Simulation summary

| Compound | System | Theory | Si–N distance to the leaving group [Å] | Magnitude of the imaginary vibrational frequency [cm⁻¹] |
|---|---|---|---|---|
| second transition state in the aqueous cleavage of the Si-N bond of SiF3-N(SiH3)2 (a cluster model of silicon nitride) by HF with HCl | 3 further explicit waters, etchant at 1 mol/L, its parts already together, associative path; at this point: H transfer | B3LYP-D4/C-PCM | 1.800 | 1037 |